(100)-(2×1) Si$_{0.5}$Ge$_{0.5}$ with a single H on each dimer atom, after trading 6.5 H per nm² for Cl, 1.23 nm² slab cell
functional: r2SCAN+rVV10
remark: from a provisional projection; one random arrangement of the alloy
mean ICOHP of the intact back bonds to Ge, Si before the modification (surface Ge bonded to 1 Cl of the added atoms): -5.16 eV
mean ICOHP of the intact back bonds to Ge, Si after the modification (surface Ge bonded to 1 Cl of the added atoms): -5.08 eV